First-principles data

FeCo5(001) (space group P2/m, no. 10), 12.0 Å thick film by PET-OMat-S (machine-learned potential) -> surface energy 2.10 J/m²
CoFe2(010) (space group Cmmm, no. 65), 11.8 Å thick film by LDA -> surface energy 2.91 J/m²
Ti2O3(0001) (space group R-3c, no. 167), 6.9 Å thick film by r2SCAN -> surface energy 1.84 J/m²
HfWO4(010) (space group Cmmm, no. 65), 10.5 Å thick film by PBE -> surface energy 0.87 J/m²